DFT results

SnGeSi4C4 in Cm, -2.4% biaxial strain in the (010) plane by r²SCAN => maximum distance from Ge to its first-shell neighbors 2.271 Å, strain component in the direction normal to (010) 1.719 %
Ge<sub>2</sub>NiY in Cmcm, #63 by r²SCAN => maximum distance from Ge to its first-shell neighbors 2.491 Å
Ag<sub>6</sub>Ge<sub>2</sub>O<sub>7</sub> in P2<sub>1</sub>, #4, +1% [001] uniaxial strain by HSE06 => maximum distance from Ge to its first-shell neighbors 1.796 Å, mean strain normal to the load axis -0.399 %
Co3Ni3GeSi5 in Pmm2, -1.5% biaxial strain in the (001) plane by PBEsol => maximum distance from Ge to its first-shell neighbors 2.821 Å, strain component in the direction normal to (001) 0.988 %
Ti2SiGe in C2/m, +0.5% biaxial strain in the (100) plane by r²SCAN => maximum distance from Ge to its first-shell neighbors 3.147 Å
TiPdGe in Pnma, at 10 GPa by r²SCAN => maximum distance from Ge to its first-shell neighbors 2.750 Å, ΔV/V<sub>0</sub> -5.244 %
Ge<sub>4</sub>HfNb<sub>4</sub>Ti<sub>2</sub>Zr in Amm2, #38, -1% [100] uniaxial strain by r²SCAN => maximum distance from Ge to its first-shell neighbors 2.797 Å, mean strain normal to the load axis 0.170 %
GeNb in Immm, #71, +0.75% [100] uniaxial strain by r²SCAN => maximum distance from Ge to its first-shell neighbors 2.709 Å, mean strain normal to the load axis -0.162 %
CGe<sub>2</sub>MoWY<sub>2</sub> in Cm, #8, -3% [001] uniaxial strain by r²SCAN => maximum distance from Ge to its first-shell neighbors 2.620 Å, mean strain normal to the load axis 0.874 %
Mg4Sn3GeAs8 in P1, +2% uniaxial strain along [001] by HSE06 => maximum distance from Ge to its first-shell neighbors 2.454 Å, mean strain normal to the load axis -0.597 %
TiMoGe in Pnma, +2% uniaxial strain along [010] by r²SCAN => maximum distance from Ge to its first-shell neighbors 2.818 Å, mean strain normal to the load axis -0.632 %
Ge<sub>2</sub>HfNi in Pmn2<sub>1</sub>, #31, -1.5% (100) biaxial strain by r²SCAN => maximum distance from Ge to its first-shell neighbors 3.046 Å, strain component in the direction normal to (100) 1.096 %
Ge<sub>5</sub>Ni<sub>4</sub>V<sub>2</sub> in Ibam, #72 by r²SCAN => maximum distance from Ge to its first-shell neighbors 2.652 Å
Ge<sub>6</sub>S<sub>2</sub>Se<sub>3</sub>Te in P1, #1 by PBEsol => maximum distance from Ge to its first-shell neighbors 3.182 Å
Be2SnGePAs3 in P1, at 1.5 GPa by HSE06 => maximum distance from Ge to its first-shell neighbors 2.438 Å, ΔV/V<sub>0</sub> -1.867 %
GeRh<sub>5</sub> in C2/m, #12, -3% (001) biaxial strain by r²SCAN => maximum distance from Ge to its first-shell neighbors 2.702 Å, strain component in the direction normal to (001) 2.252 %
CdCs<sub>4</sub>Ge<sub>2</sub>Zn in C2/m, #12, -1.5% (001) biaxial strain by r²SCAN => maximum distance from Ge to its first-shell neighbors 2.582 Å, strain component in the direction normal to (001) 1.544 %
CGe<sub>4</sub>SiSn<sub>4</sub> in P1, #1 by r²SCAN => maximum distance from Ge to its first-shell neighbors 2.665 Å
Ge<sub>2</sub>Pb<sub>2</sub>Si in Cm, #8, +2% [100] uniaxial strain by r²SCAN => maximum distance from Ge to its first-shell neighbors 2.818 Å, mean strain normal to the load axis -0.504 %
Ge<sub>3</sub>Se<sub>8</sub>Sr<sub>2</sub> in C2/m, #12, at a pressure of 4 GPa by r²SCAN => maximum distance from Ge to its first-shell neighbors 2.629 Å, ΔV/V<sub>0</sub> -7.264 %
Sr3GeO in Pnma, at 2 GPa by r²SCAN => maximum distance from Ge to its first-shell neighbors 3.527 Å, ΔV/V<sub>0</sub> -3.680 %
γ-GeTe in Pnma, at 4 GPa by r2SCAN+rVV10 => maximum distance from Ge to its first-shell neighbors 2.908 Å, ΔV/V<sub>0</sub> -8.546 %
Ca₂GeSiSr₂ in Imma, No. 74 by HSE06 => maximum distance from Ge to its first-shell neighbors 3.145 Å
Ge<sub>2</sub>HfO<sub>8</sub>Ti in Imm2, #44 by HSE06 => maximum distance from Ge to its first-shell neighbors 2.005 Å
Cu2GeTe3 in Imm2, +1% uniaxial strain along [001] by r²SCAN => maximum distance from Ge to its first-shell neighbors 2.714 Å
GeMn<sub>2</sub>Si in P2<sub>1</sub>, #4, -1.6% (001) biaxial strain by PBEsol => maximum distance from Ge to its first-shell neighbors 2.857 Å, strain component in the direction normal to (001) 1.044 %
CGeSi<sub>6</sub> in Amm2, #38, +0.75% [001] uniaxial strain by r²SCAN => maximum distance from Ge to its first-shell neighbors 2.369 Å, mean strain normal to the load axis -0.194 %
GaGeMn in P4/nmm, #129, (001) in-plane biaxial strain of +3.6%, no out-of-plane cell relaxation by PBEsol => maximum distance from Ge to its first-shell neighbors 2.843 Å
Ge<sub>3</sub>Hf<sub>4</sub>SiTi<sub>2</sub> in Amm2, #38, -2.4% [100] uniaxial strain by r²SCAN => maximum distance from Ge to its first-shell neighbors 2.813 Å, mean strain normal to the load axis 0.690 %
Ge<sub>3</sub>Se<sub>5</sub>Sn<sub>2</sub> in Immm, #71, -1.5% (001) biaxial strain by r²SCAN => maximum distance from Ge to its first-shell neighbors 2.855 Å, strain component in the direction normal to (001) 0.931 %
HfNbCoGe2 in C2/m, +2% biaxial strain in the (001) plane by r²SCAN => maximum distance from Ge to its first-shell neighbors 2.929 Å, strain component in the direction normal to (001) -1.744 %
GeNb<sub>2</sub>Sn<sub>3</sub> in Fdd2, #43, +1.2% [001] uniaxial strain by r²SCAN => maximum distance from Ge to its first-shell neighbors 2.875 Å, mean strain normal to the load axis -0.410 %